Simulation summary

VNbSi4 (C2/m, monoclinic); SevenNet-0 (machine-learned potential) (remark: without LO-TO splitting); highest-frequency Γ mode without LO–TO splitting: 323 cm^-1